Calculated properties

r²SCAN+rVV10 with HSE06 band edges gives the SrS(100)/SrTiO3(100) interface a valence band discontinuity ΔEv (positive if higher in the film) of 1.48 eV and a conduction band discontinuity ΔEc (positive if higher in the film) of 1.56 eV.
r²SCAN+rVV10 with HSE06 band edges predicts that the GeSe(001)/Y3TaO7(100) interface has a valence band discontinuity ΔEv (positive if higher in the film) of 3.49 eV and a conduction band discontinuity ΔEc (positive if higher in the film) of -0.245 eV.